[r²SCAN] SrZn₂(AsO₄)₂ (P2₁/c), neutral missing O atom (v_O): total magnetic moment change ΔM upon vacancy formation = 0.00 μ_B
[r2SCAN+U] NiTe₂O₅ (C2/c): net magnetic moment μ = 0.00 μB per atom
[r2SCAN+rVV10] NdCoSi (P4/nmm), treated as non-magnetic (remark: 4f levels left out): calculated band gap E_g = 0.00 eV
[r²SCAN] Pt₈Ge (I4/mmm): shear modulus = 49 GPa, modulus of elasticity = 139 GPa